formula & symmetry & system & theory & remark & result \\
\hline
ordered Ga$_{0.5}$Al$_{0.5}$N & #31 & (100) surface, 7.9 Å thin film & HSE06@PBE & - & E$_{vac}$ − E$_{CBM}$ 3.27 eV \\
GeSb2Se2Te2 & R-3m & - & LDA & without LO-TO splitting & highest-frequency Γ mode without LO–TO splitting 178 cm⁻¹ \\
HfZr2TiO8 & Cmmm & (010) surface, 10.3 Å film & r²SCAN & - & calculated smallest direct gap 2.067 eV \\
BeZn$_3$S$_3$Se & #160 & (11-20) surface, 9.4 Å thin film & GGA-PBEsol & - & calculated band gap 2.40 eV \\
Sn$_3$ZnO$_4$ & #2 & neutral Zn antisite on the Sn site (ZnSn) (site 2 of 3), 32-atom host supercell & r2SCAN+D3(BJ)-ATM & - & calculated largest energy gap near the Fermi level 1.289 eV; calculated E$_{gap}$ (HOMO-LUMO) 1.289 eV \\
InGaAl4N6 & Cm & - & GGA-PBEsol & - & reciprocal of the direction-averaged inverse hole effective mass 0.747 mₑ; mixing energy relative to GaAl$_2$N$_3$ and InAl$_2$N$_3$ in the Cm structure 0.679 meV per atom \\
VAsO$_5$ (vanadium(V) oxide arsenate) & #2 & isolated sheet, 2-layer slab & PBE+D3(BJ) & - & IP 8.59 eV \\
NaLiGa$_2$Te$_4$ & #82 & - & SevenNet-l3i5 (machine-learned potential) & - & mean atomic volume 33.2 A^3/atom \\
half-Heusler ScPtBi & - & - & PET-OMat-S (machine-learned potential) & - & mean atomic volume 23.2 A^3/atom \\
InGaSe2 & P-3m1 & sheet, 2 layers & PBEsol+D3(BJ) & - & E$_{vac}$ − E$_{CBM}$ 4.64 eV \\
C$_2$Si & #156 & neutral vacant C site (VC) (site 1 of 4), biaxial ε$_∥$ = -1.2% in (0001) ({111} in cubic indices), 24 atoms/cell, Si-rich chemical potentials & GGA-PBE & - & defect formation energy 1.83 eV \\
Mg$_2$HfZrO$_6$ & #146 & - & GGA-PBE & - & D$_{calc}$ 5.843 g/cm^3; mean nearest-neighbor separation 2.048 angstrom; a-axis lattice constant 5.352 angstrom; lattice parameter c 14.24 angstrom; mean separation ⟨d⟩ between hafnium and its 6 closest neighbors 2.104 angstrom; mean separation ⟨d⟩ between zirconium and its 6 closest neighbors 2.130 angstrom \\